Simulation summary

According to r²SCAN-L, Ti2Ge (P4/nmm) has a DOS within ~0.4 eV of EF of 0.875 states/eV per atom.
According to LDA+U, cubic Cu6LuO8 (No. 225) has a DOS within ~0.4 eV of EF of 0.414 states/eV per atom.
According to PBEsol, a Cu atom occupying a Fe lattice site in hexagonal CoFe3Nb2 (No. 194) (1 of 18 replaced) has a DOS within ~0.4 eV of EF of 1.307 states/eV per atom, a spin polarization near the Fermi level of 4.36 %, a total spin moment per cell of 13.99 μ_B and a largest atomic spin magnetic moment of 1.159 μ_B.
According to HSE06, a vanadium atom occupying a Nb lattice site (site 2 of 2) in hexagonal Nb3Ta2CN4 (No. 187) (1 of 12 replaced) has a DOS within ~0.4 eV of EF of 0.237 states/eV per atom.
According to PBEsol, a neutral Bi-on-Ag antisite in monoclinic BiZnAg (No. 12) (supercell of 24 atoms) has a DOS within ~0.4 eV of EF of 0.319 states/eV per atom.
According to MS-PBEl, a neutral Ag-on-Ga antisite (site 2 of 3) in tetragonal Ga8AgMg2 (No. 123) (supercell of 33 atoms) has a DOS within ~0.4 eV of EF of 0.347 states/eV per atom.
At the HSE06+D3(BJ) level, Pt4S2Se3Te3 (Pm) shows a DOS within ~0.4 eV of EF of 0.203 states/eV per atom.
According to HISS, a neutral O interstitial defect in tetragonal Pd5YMgP2 (No. 123) (supercell of 36 atoms) has a DOS within ~0.4 eV of EF of 0.186 states/eV per atom.
According to r2SCAN, tetragonal Al4CoFe3 (No. 123) has a DOS within ~0.4 eV of EF of 0.770 states/eV per atom, a spin polarization near the Fermi level of -71.52 % and a largest atomic spin magnetic moment of 1.028 μ_B.
According to LDA, neutral interstitial P in rhombohedral Y8Ge3PS4 (No. 166) (supercell of 32 atoms) has a DOS within ~0.4 eV of EF of 0.259 states/eV per atom.
At the PBEsol level, a Ca atom occupying a Nb lattice site in cubic triniobium tin (1 of 24 replaced) shows a DOS within ~0.4 eV of EF of 1.065 states/eV per atom.
According to optPBE-vdW, a Zr atom occupying a Hf lattice site (14-fold site) in cubic Hf4O (No. 221) (1 of 32 replaced) has a DOS within ~0.4 eV of EF of 0.762 states/eV per atom.
According to r2SCAN, Cu substituting for Si in Sr2Ir2GaSi (P4mm) (1 in 4) has a DOS within ~0.4 eV of EF of 0.377 states/eV per atom.
At the PBEsol level, tetragonal AgZr4 (No. 139) shows a DOS within ~0.4 eV of EF of 0.951 states/eV per atom.
At the N12 level, a neutral Ag-on-Au antisite (next to 6 Ag, 4 Au and 2 Ge) in Au6Ag5Ge (Immm) (36-atom cell) shows a DOS within ~0.4 eV of EF of 0.299 states/eV per atom.
According to HSE06, a neutral Zn vacancy (2-fold site) in orthorhombic In2Zn3Ge3N8 (No. 35) (supercell of 32 atoms) (remark: doubtful: the cell, or its vacuum, may be too small for this result) has a DOS within ~0.4 eV of EF of 0.026 states/eV per atom.